With transition-state theory on rev-vdW-DF2//r2SCAN+rVV10, we obtain for the reaction O-H* + BuCN → O-(BuCN·H)* (BuCN = pentanenitrile) on methylated a-SiO2 slab modeling SiOCH, bearing 2.8 Si-CH3 groups and 1.4 OH groups per nm² (1.45 nm² cell, gas at 10 Pa) (remark: this method missed its lab check on sticking probabilities; one patch of a glass that a learned potential made; the slab may have a lower form) an Arrhenius activation energy of the reaction from the adsorbed state at 250 °C of 1.92 eV, a base-10 logarithm of the unimolecular rate constant from the adsorbed state in s⁻¹ at 250 °C of -6.1, a log10(k_−1/s⁻¹) for the reverse step at 250 °C of -2.3 and a log10 of the forward rate per site in s⁻¹ at 250 °C, ignoring the reverse reaction of -12.1.